Ga2GeTe [I-42d] by LDA -> lowest zone-center optical phonon frequency (negative if imaginary) 56.06 cm-1
SrGa2Bi [P4/mmm] by GGA-PBEsol -> lowest zone-center optical phonon frequency (negative if imaginary) -25.73 cm-1